Calculated properties

DFT (r2SCAN) gives F2OTe in P21, no. 4 a computed ∂Eg/∂(ln V) of 1.30 eV and a computed derivative of the smallest direct gap with respect to ln V of 1.30 eV.